[r2SCAN+U] Fe11Ti(PO4)8 (P1): bulk modulus = 97 GPa
[r2SCAN] Ti2CuCs3O6 (P1): volume = 23 Å³/atom
[r2SCAN+rVV10] actinium iodide (P6_3/mmc): density = 4.76 g/cm³, energy above competing phases = 172 meV/atom, cohesive energy = 3.72 eV/atom
[r2SCAN] lithium metaborate (P3_121): density = 2.79 g/cm³, energy above competing phases = 133 meV/atom, cohesive energy = 5.79 eV/atom; vs lab value: LiBO2 (P21/c): density = 2.18 g/cm³
[r2SCAN] Al3ScO6 (R3), (2-1-13) surface: surface energy = 1.9 J/m2
[r2SCAN+rVV10] Ba7S3F8 (R-3m): mean electron mass = 1.34 m_e
[r2SCAN] Al2Co4KAs2 (P4/mmm): density = 5.52 g/cm³, energy above competing phases = 117 meV/atom, cohesive energy = 3.96 eV/atom, states at Fermi level = 0.41 per eV per atom
[r2SCAN] SnLa2O5 (Pnma): net moment = 0.0 μB/atom